Computed values

| Compound | Case | Functional | Remark | Initial-state Ga 1s binding energy relative to the average for gallium in the defect-free film [eV] | Defect-induced initial-state shift in the Ga 1s binding energy of the same atom [eV] |
|---|---|---|---|---|---|
| amorphous InGaZnO₄ cooled from the melt at 3 K/ps | Ga atom (bonded to 4 O; 3.47 Å from the defect) at interstitial H (charge -1; as H on metal; nearest metals Zn at 1.7 Å, Zn at 1.9 Å, In at 2.2 Å, Ga at 2.7 Å and Ga at 3.1 Å) | r2SCAN | not checked against measurements; a learned potential made the glass; usually not the lowest form at this charge; includes a lasting rearrangement of the glass; without the cell's charged background, about 0.2 eV higher per unit of positive charge; with the core hole its sign may differ | -0.09 | 0.16 |